formula & symmetry & system & method & remark & result \\
\hline
B2NP & R3m & -1% biaxial strain in the (0001) plane & GFN1-xTB (tight binding) & - & lowest optical-branch frequency at the BZ center (negative for an imaginary mode) 281.0 cm^-1 \\
BaSrHfTiO6 & Cm & +2% uniaxial strain along [001], other dimensions held & PBE & doubtful: the reference from which the result counts may be unsound & energy relative to the unstrained structure 4.176 meV/atom \\
GaCuO2 & P4mm & - & LDA+U & - & DOS within ~0.2 eV of EF 0.283 states/eV per atom; mean carrier speed at the Fermi energy 5.907 10⁵ m/s \\
YLuO3 & P63/mmc & - & PBE & - & mass density 7.016 g/cm3; mean nearest-neighbour (NN) spacing 2.185 Å; a-axis lattice constant 3.656 Å; cell length c 12.75 Å; mean distance d_avg of the 5 nearest atoms from the Lu site 2.139 Å \\